r²SCAN gives S on the N site of a two-Si-coordinated N dangling bond near the Si3N4/Si(001) interface (0.4 angstroms inside the Si3N4 (amorphous) from interface 1) (remark: one site in one model; the defect moves or rebonds away from this site; its depth differs with its charge; not checked against measurements) a passivation reaction energy (negative if exothermic) exchanging atoms with orthorhombic S8 and N2 molecules (Fermi level at mid-gap of Si) of 0.86 eV.